DFT results

According to transition-state theory on HSE06-D3(BJ)//r²SCAN+rVV10 with a ωB97M-V cluster correction, the etch step (*N)2(*NH)Si(OH) + HCl(g) → (*N)2(*NH)SiCl + H2O(g) (HCl replacing OH) on β-Si3N4(0001) with 6.0 OH and 6.0 NH per nm² (1.50 nm² cell) (remark: r2SCAN+rVV10 missed its lab check on barriers; a lower path may exist; the surface is metastable, as it has a lower form) has a log10 of the elementary-step rate per free surface site in s⁻¹ from the gas at p = 1 Torr and T = 25 °C of -25.9, a log10 of the elementary-step rate per free surface site in s⁻¹ from the gas at p = 1 Torr and T = 250 °C of -13.7, a log10 of the elementary-step rate per free surface site in s⁻¹ from the gas at p = 1 Torr and T = 600 °C of -7.2, a decadic logarithm of the barrier-crossing rate constant in s⁻¹ from the adsorbed state at 25 °C of -20.5, a decadic logarithm of the barrier-crossing rate constant in s⁻¹ from the adsorbed state at 250 °C of -6.4 and a decadic logarithm of the barrier-crossing rate constant in s⁻¹ from the adsorbed state at 600 °C of 1.1.
At the r²SCAN+rVV10 level, polar o-ZrO$_2$ (Pca2_1) with a cation sublattice that is 12.5% Ta and 3.12% vacant, the vacancies compensating the Ta (stress-free, one quasi-random Zr27Ta4O64 cell) shows an average low-frequency dielectric constant at constant strain of 26.4, a clamped static relative permittivity along a (long axis) of 22.3, a strain-clamped static dielectric constant ε$_{bb}$ of 28.0 and a low-frequency dielectric constant along [001], the polar axis, at constant strain of 28.8.
According to HISS, the gallium vacancy in beta-gallium oxide (on the Ga site with 4 O neighbours at a mean 1.84 Å, net spin 1 μB at charge -2 and 0 μB at charge -3, in a metastable form at charge -2) (remark: one charge is never the lowest (negative U)) has a total mass-weighted distortion ΔQ (-2/-3) of 3.18 amu^½ Å and a largest single-atom relaxation between charge states -2 and -3 of 0.22 angstrom.
At the r²SCAN+rVV10 on rescaled rev-vdW-DF2 geometries level, I substituting for one Rh atom at a depth of 5.2 Å in Rh(110) (remark: the same calculation in rev-vdW-DF2 missed its lab check on pure metals) shows an E$_f$(I_Rh) vs. HI(g) − 0.5 H$_2$(g) and solid Rh of 2.42 eV.
According to r²SCAN on r²SCAN+rVV10 geometries, one Ar atom in a-SiBCN (8 at.% H, Si$_{28}$B$_{24}$N$_{54}$C$_8$H$_{10}$ supercell) (at one cell's lowest site, centred 3.13 Å from the nearest atom of the undisturbed glass, closest contact Ar to H 3.15 Å) (remark: not checked against measurements; the glass is a bond-switching model; bonds of the glass change; counted from a lower form of the glass) has a solution energy (relative to the free gas, negative if bound) of -0.02 eV.
At the r2SCAN level, a Zn atom (bonded to 4 O; 3.27 Å from the defect) at an O vacancy (charge +2; the missing O was bonded to 1 Ga and 2 Zn; nearest metals Ga at 2.0 Å, Ga at 3.0 Å, Zn at 3.0 Å, Zn at 3.0 Å and Ga at 3.1 Å) in InGaZnO$_4$ quenched into the amorphous state at 270 K ps⁻¹ (remark: not checked against measurements; a learned potential made the glass; includes a lasting rearrangement of the glass; without the cell's charged background, about 0.2 eV higher per unit of positive charge; with the core hole its sign may differ) shows a Zn 1s binding energy shift in the initial-state approximation, relative to the Zn mean in the pristine film of 0.01 eV and a ΔE$_B$(Zn 1s, initial state) with respect to the same site in the defect-free cell of -0.06 eV.
At the HSE06 ΔSCF level, a Ga atom (bonded to 4 As at 2.49 Å; 8.1 Å into the In0.5Ga0.5As from the interface) in a stack of fully strained In$_{0.5}$Ga$_{0.5}$As on (001) InP (remark: atoms' shifts narrowly missed their lab check; one small model of the interface; the alloy is an ordered stand-in) shows a Ga 2p binding energy shift relative to the average inside the In$_{0.5}$Ga$_{0.5}$As layer of 0.00 eV.
At the HSE06 (partly with r²SCAN force constants) + T-matrix and Boltzmann transport level, an arsenic atom occupying an oxygen lattice site in sapphire (alumina) (charge +5, As relaxed off the site, like an interstitial beside a vacancy, no free-carrier scattering, 1e20 defects/cm³, averaged over directions) (remark: the same calculation in r2SCAN missed its lab check on dopants that give free carriers; the defect's scattering is probably a little low; rough, as an atom is too loosely held to be harmonic) shows a lattice thermal conductivity reduction at 300 K of 48 % and a 300 K thermal resistivity rise due to defects of 25 m K/kW.